LaScS3 in Cmcm by GGA-PBEsol -> enthalpy of formation -2.15 eV/atom
ZrWS2Te2 in P3m1 by optB88-vdW -> enthalpy of formation -0.76 eV/atom
nadorite (PbSbO2Cl) by BEEF-vdW -> enthalpy of formation -1.42 eV/atom
In2Al4P5As in P3m1 by SevenNet-0 (machine-learned potential) -> enthalpy of formation -0.47 eV/atom